According to r2SCAN+rVV10, the band of the antisymmetric C-H stretch of CH2 bonded to C and Si (mixed with the C-H stretch of CH2 bonded to two C; one mode per cell) at the reacting site before the step O-H* + O-Si(nPr)Cl2* → (O)2Si(nPr)Cl* + HCl (earlier: Si(nPr)Cl3 binds at O-H and loses Cl as HCl) on OH-terminated amorphous SiO2 (4.1 OH nm⁻²) (simulation cell of 1.5 nm²) (remark: such values missed their lab check in r2SCAN+rVV10; one small patch, and a learned potential made the glass) has a harmonic frequency of 3043 cm⁻¹, a Morse-estimated fundamental ν_01 of 2913 cm⁻¹ and a harmonic frequency with H replaced by D of 2251 cm⁻¹.